DFT results

| compound | case | method | remark | result |
|---|---|---|---|---|
| α-cristobalite SiO2(101) with a single-silanol density of 4.9 nm⁻² | reaction O-SiI3* + H2O → O-SiI2(OH)* + HI (co-reactant's ligand exchange; following O-H* + SiI4 → O-SiI3* + HI; the grafted Si is bonded to one O of the surface), slab area 1.63 nm² per cell | HSE06-D3(BJ)//r²SCAN+rVV10 with a ωB97M-V cluster correction | r2SCAN+rVV10 missed its lab check on barriers | activation barrier (from the adsorbed state) 0.93 eV; transition-state energy (relative to the separated reactants) 0.21 eV; reverse barrier (from the adsorbed products) 1.14 eV |
| Ge(001) surface with a 2×1 surface unit cell and H termination | reaction CH3(g) + H* → CH4(g) (abstraction by a radical) at a surface Ge atom, periodic surface cell, 2.56 nm² | RPBE//r²SCAN+rVV10 | r2SCAN+rVV10 missed its lab check on barriers | activation barrier (from the adsorbed state) -0.10 eV; transition-state energy (relative to the separated reactants) 0.05 eV; reverse barrier (from the adsorbed products) 1.67 eV; overall barrier (largest rise from any state to a later one, desorption included) 0.15 eV |